Calculated properties

RPBE on r2SCAN geometries predicts that Cd dissolved in niobium(III) nitride in P-6m2 (element-rich limits at μ_i = μ_i(pure element) or where a vacancy formation energy reaches zero, other compounds neglected) (remark: the same calculation in r2SCAN missed its lab check; a structure wasn't relaxed in its final electronic state; this route is in doubt) has an equilibrium activation energy Q for diffusion via N vacancies in the Nb-rich limit, measured from its lowest-energy site of 8.59 eV and an activation energy for N-vacancy-mediated diffusion at equilibrium under N-rich conditions, referenced to the most stable site of 14.32 eV.